{"formula": "W(110) with one threefold-site O atom per two top-layer W atoms (2×1 periodicity)", "case": "Cl atom (bonded to 3 W of the surface) of reacted SiMe3Cl (split into C3H9Si (on O) and Cl (on W)), adsorbed at an areal density of 0.88/nm²", "xc": "r²SCAN ΔSCF on r²SCAN+rVV10 geometries", "remark": "its lab check passed, but had no case like this; other products may be lower", "EB(Cl 2p3/2) (EF = 0, calibrated to one experimental line) [eV]": 199.20}
{"formula": "hydroxylated m-HfO₂(1̄11) with terminal and bridging OH coverages of 2.3 and 2.3 nm⁻²", "case": "Cl atom (bonded to Sn; one of 2 alike) of intact adsorbed SnCl4, adsorbed at an areal density of 0.76/nm²", "xc": "HSE06 ΔSCF on r²SCAN+rVV10 geometries", "remark": "its lab check passed, but had no case like this; a bond of the surface opens", "BE(Cl 2p3/2) relative to E_vac of the surface prior to adsorption (single-line experimental calibration) [eV]": 203.92}
{"formula": "hydroxylated α-Al₂O₃(0001) termination with 15.3 μ-OH/nm²", "case": "Cl atom (in Cl2OV; bonded to V; accepting an H bond from O; Cl-V 2.29 Å) of the adsorbed product of the step O-H* + VOCl3 → O-VOCl2* + HCl, adsorbed at an areal density of 0.73/nm²", "xc": "PBEsol ΔSCF on r²SCAN+rVV10 geometries", "remark": "its lab check passed, but had no case like this; the product may have lower forms", "BE(Cl 2p3/2) relative to E_vac of the surface prior to adsorption (single-line experimental calibration) [eV]": 202.19}
{"formula": "α-cristobalite SiO₂ (101) with silanol number αOH = 4.9 nm⁻² (single silanols)", "case": "Cl atom (bonded to 2 Ga) of intact adsorbed Ga2Cl6, adsorbed at an areal density of 0.61/nm²", "xc": "PBEsol ΔSCF on r²SCAN+rVV10 geometries", "remark": "its lab check passed, but had no case like this; partly dissociated, with a bond stretched by over 18%", "BE(Cl 2p3/2) relative to E_vac of the surface prior to adsorption (single-line experimental calibration) [eV]": 205.82}
{"formula": "β-Si₃N₄(0001) with 6.0 F and 6.0 NH per nm²", "case": "Cl atom (bonded to Al; one of 3 alike) of intact adsorbed AlCl3, adsorbed at an areal density of 0.67/nm²", "xc": "PBEsol ΔSCF on r²SCAN+rVV10 geometries", "remark": "its lab check passed, but had no case like this", "BE(Cl 2p3/2) relative to E_vac of the surface prior to adsorption (single-line experimental calibration) [eV]": 204.62}
{"formula": "Ir(111), with a quarter layer of O in fcc hollows (2×2)", "case": "Cl atom (bonded to Ir of the surface) of reacted MoCl5 (split into Cl4Mo (on Ir and O) and Cl (on Ir)), coverage 0.98 per nm²", "xc": "PBEsol ΔSCF on r²SCAN+rVV10 geometries", "remark": "its lab check passed, but had no case like this; other products may be lower", "EB(Cl 2p3/2) (EF = 0, calibrated to one experimental line) [eV]": 197.00}
{"formula": "bare Ge(100), with buckled dimers (p(2×2))", "case": "Cl atom (bonded to Si, and to Ge of the surface) of intact adsorbed Si2Cl6, coverage 0.78 per nm²", "xc": "HSE06 ΔSCF on r²SCAN+rVV10 geometries", "remark": "its lab check passed, but had no case like this; at best metastable, as a reacted form is lower", "BE(Cl 2p3/2) relative to E_vac of the surface prior to adsorption (single-line experimental calibration) [eV]": 204.39}
{"formula": "hydroxylated β-Ga₂O₃(010) (5.8 terminal OH/nm², 5.8 bridging OH/nm²)", "case": "Cl atom (in Cl3Zr; bonded to Zr; accepting an H bond from O) of the adsorbed product of the step O-H* + ZrCl4 → O-ZrCl3* + HCl, adsorbed at an areal density of 0.73/nm²", "xc": "r²SCAN ΔSCF on r²SCAN+rVV10 geometries", "remark": "its lab check passed, but had no case like this; the product may have lower forms", "BE(Cl 2p3/2) relative to E_vac of the surface prior to adsorption (single-line experimental calibration) [eV]": 203.88}
{"formula": "hydroxyl-terminated wurtzite ZnO(0001) with bridging OH at a surface density of 5.6 nm⁻²", "case": "Cl atom (bonded to Hf, and to Zn of the surface; one of 3 alike) of intact adsorbed HfCl4, adsorbed at an areal density of 0.92/nm²", "xc": "HSE06 ΔSCF on r²SCAN+rVV10 geometries", "remark": "its lab check passed, but had no case like this; the slab has an unscreened polarization field; the slab's own field lowers the top's lines by roughly 0.2 eV against the substrate's; a bond of the surface opens", "BE(Cl 2p3/2) relative to E_vac of the surface prior to adsorption (single-line experimental calibration) [eV]": 202.43}